DFT results

crystal	space group	system	method	remark	E_vac − E_VBM [eV]
CsI3 (0 1 0)	No. 62	film thickness 10.2 Å	DFT-PBEsol	-	5.6
dibasic lead sulfate (Pb3SO6)	No. 11	sheet, 2-layer	rev-vdW-DF2	-	6.7
InBiSe3	-	Ga_{In} in a sheet, -0.8% in-plane biaxial strain, 1 in 7 substituted	DFT (LDA)	doubtful	6.1
Al2GaLi3O6 (1 0 0)	No. 12	film thickness 13.0 Å	DFT (LDA)	-	5.3
GaInAsSb (11-20)	No. 156	film thickness 6.4 Å	DFT-PBEsol	-	5.0
Na2KSbS4 (0 0 1)	No. 121	film thickness 11.7 Å	HSE06@PBE	-	6.9
c-Si (1 1 1)	-	6.3 Å layer with hydrogen surface passivation	DFT-r2SCAN	-	5.0
AlGa3P2As2 (11-20)	No. 160	film thickness 9.8 Å	HSE06+D3(BJ)	-	5.7